With hybrid DFT (HSE06), we obtain for LiSbSe2 in R-3m (keeping the InSbSe2 lattice) a theoretical smallest direct gap of 1.383 eV.

With SevenNet-l3i5 (machine-learned potential), we obtain for La2Y4Li5Au in I4/mmm a lowest optical phonon at the zone centre (negative if imaginary) of -32.31 cm⁻¹.

With HSEsol, we obtain for Pt7Ni in Fm-3m (-3% uniaxial strain along [111]) (remark: doubtful) a volume of 14.4 Å³ per atom.

With optB88-vdW, we obtain for silicon dioxide in I41/amd a hole mass (harmonic mean over directions) of 2.505 m_e.

Calculations on InGaBi2 in I-42d (+3.6% (001) biaxial strain, out-of-plane dimension fixed) with DFT (r2SCAN) yield a theoretical band gap of 0.00 eV.

Calculations on magnesium tetraboride in Pnma ((100) biaxial strain, ε = -1.2%) with M06-HF yield a theoretical band gap of 4.16 eV.

Calculations on Ge3Cl2Br4 in P-3m1 with hybrid DFT (HSE06) yield a theoretical band gap of 3.07 eV.

Calculations on Ti2TaW5 in P42/mmc with PET-MAD-S 1.6 (machine-learned potential) yield a shear modulus (Hill average) of 65.89 GPa, a Young's modulus (Hill average) of 178.5 GPa, an elastic constant C11 of 279.1 GPa, an elastic constant C12 of 165.8 GPa, an elastic constant C13 of 168.1 GPa and an elastic constant C33 of 278.7 GPa.